Computed values

| Crystal | Symmetry | Method | Density of states within about 0.2 eV of the Fermi level [states/eV per atom] | Mean Fermi velocity [10⁵ m/s] | Spin polarisation near the Fermi level [%] | Largest spin moment on one atom [μB] |
|---|---|---|---|---|---|---|
| tetragonal HfPd2Mn | I4/mmm, No. 139 | r²SCAN | 0.617 | 3.965 | -36.96 | 4.092 |